Calculated properties

1. La4AgGa (space group P4/mcc), Ca substituting for La, 1 in 16: HSE energy of substitution 0.03 eV
2. ZnTiN2 (space group I-42d), C substituting for N, 1 in 16: PET-OMat-S (machine-learned potential) energy of substitution 3.48 eV
3. FeF3 (space group I41/amd), Mn substituting for Fe, 1 in 8: DFT-LDA (remark: doubtful: it includes the strain energy of another functional's geometry) energy of substitution -1.08 eV
4. PdRaO2 (space group Cmcm, orthorhombic), point defect P_{O}, on 1 of 16 sublattice sites: GGA-PBEsol energy of substitution 2.95 eV